Calculated properties

## Ba2AlBi5 (space group I4mm)
PET-OMat-S (machine-learned potential) results
average volume per atom: 34.7 Å^3/atom

## Pt$_{3}$AuAs$_{8}$ (space group R$\bar{3}$, no. 148)
DFT (r2SCAN) results
E$_{f}$: -0.44 eV atom⁻¹

## RhAl2 (space group Fm-3m)
RPA@r2SCAN results
E$_{f}$: -0.66 eV atom⁻¹

## Fe$_{6}$PtNi (space group I4/mmm, no. 139)
MS-B86bl results
density of states N(E) averaged over approximately E$_{F}$ ± 0.4 eV: 0.977 states/eV per atom
spin polarization around the Fermi energy: -58.53 %
maximum site-projected spin moment: 2.726 μB

## Ti$_{5}$MoCo$_{4}$ (space group P4/mmm, no. 123), +1.5% equibiaxial strain in (001)
DFT-PBEsol results
average volume per atom: 13.4 Å^3/atom

## Rb$_{4}$NaLiB$_{2}$P$_{4}$ (space group Cm, no. 8)
evGW0@r2SCAN results
absorption edge at α = 10 μm⁻¹: 3.505 eV
reflectance at 589 nm: 14.70 %
589 nm refractive index: 2.244
k (589 nm): 0.000
193 nm refractive index: 1.860
k (193 nm): 1.091

## Nb$_{10}$Si$_{7}$ (space group P$\bar{3}$1m, no. 162)
DFT (r2SCAN) results
mass density: 6.882 g cm⁻³
average nearest-neighbor distance: 2.575 Å
lattice parameter a: 7.684 Å
c: 5.312 Å
average distance from the Si site to its first coordination shell: 2.809 Å

## BeZnSeTe (space group Ima2, no. 46)
hybrid DFT (HSE06) results
electron effective mass: 0.23 mₑ

## Ag$_{5}$Sn$_{2}$ (space group P$\bar{1}$, no. 2), +1.6% equibiaxial strain in (010)
DFT-PBEsol results
density of states N(E) averaged over approximately E$_{F}$ ± 0.2 eV: 0.319 states/eV per atom
elastic strain energy: 2.718 meV per atom
half-trace of the in-plane stress tensor (compression negative): 1.465 GPa

## Au$_{2}$AgSn$_{4}$ (space group R$\bar{3}$m, no. 166)
PET-OMAD-S (machine-learned potential) results
modulus of rigidity (Hill average): 14.40 GPa
Hill Young's modulus E$_{H}$: 40.52 GPa
elastic tensor component C$_{11}$: 89.15 GPa
elastic tensor component C$_{12}$: 65.67 GPa
elastic tensor component C$_{13}$: 60.43 GPa
elastic tensor component C$_{33}$: 104.8 GPa

## Y$_{2}$Ru$_{3}$Cu (space group R$\bar{3}$m, no. 166)
PBEsol+DMFT results
calculated E$_{gap}$: 0.00 eV

## MgHgZn$_{2}$S$_{3}$Se (space group Cm, no. 8)
hybrid DFT (HSE06) results
mass density: 4.815 g cm⁻³
average nearest-neighbor distance: 2.405 Å
lattice parameter a: 14.82 Å
unit-cell parameter b: 4.011 Å
c: 6.967 Å
β (conventional cell): 117.9 °

## Ru$_{6}$Ga$_{5}$P (space group Immm, no. 71)
PET-OMat-S (machine-learned potential) results
E$_{f}$: -0.31 eV atom⁻¹

## In$_{4}$BiS$_{3}$ (space group I4/mmm, no. 139)
BEEF-vdW results
density of states N(E) averaged over approximately E$_{F}$ ± 0.2 eV: 0.373 states/eV per atom

## Pd$_{6}$BBi$_{2}$ (space group Fm$\bar{3}$m, no. 225)
LAK results
average volume per atom: 18.1 Å^3/atom

## K$_{3}$SeO$_{4}$F (space group I4/mcm, no. 140), shear strain of +0.75% between the [100] and [001] directions
PBE0@PBE results
calculated smallest direct gap: 7.071 eV